## monoclinic InB3P2Sb2 in C2, monoclinic
r2SCAN results
mean distance from the B site to its 4 nearest neighbours: 2.191 Å